Computed values

vdW-DF3-opt2 gives Ag5Al7 (space group Pm) a N(E) within ~0.4 eV of E$_F$ of 0.325 states/eV per atom.